* reaction MoH2Cp2* + O* → MoH2(cyclo[CCHCHCHCH])(Cp)* + OH* on Mo(110) precovered with 11.4 O per nm², in-plane cell area 1.75 nm²: harmonic transition-state theory on RPBE//rev-vdW-DF2 (remark: the layer rearranges into a lower form than its reference; the layer has a lower arrangement that the search missed; the layer rearranges into a higher form than its reference, and a lower one may exist; may be too fast, as any rise to the separated fragments isn't counted) common logarithm of the rate constant of the forward reaction in s⁻¹ per site, at 200 °C and unit coverages 1.2, common logarithm of the rate constant of the forward reaction in s⁻¹ per site, at 300 °C and unit coverages 3.5, common logarithm of the rate constant of the forward reaction in s⁻¹ per site, at 400 °C and unit coverages 5.1
* dissociation of adsorbed cyclo[CCHCHCHCHCH] into cyclo[CCCHCHCHCH]* and H* on Ru(0001): harmonic transition-state theory on r²SCAN+rVV10//rev-vdW-DF2 (remark: the same calculation in rev-vdW-DF2 missed its lab check on barriers) 200 °C forward rate constant, log10(k/s⁻¹) 2.1, 300 °C forward rate constant, log10(k/s⁻¹) 4.2, 400 °C forward rate constant, log10(k/s⁻¹) 5.7, log10 of the reverse rate constant in s⁻¹ at 300 °C, per site at unit coverages 7.0